Task: estimate the RPBE result for Ga diffusion along the Σ5 (310)[001] symmetric tilt grain boundary in fcc Cu (remark: the same calculation in r2SCAN missed its lab check).
Answer: ΔE for moving the solute from its most stable bulk Cu site to the segregation site (negative = downhill) -0.17 eV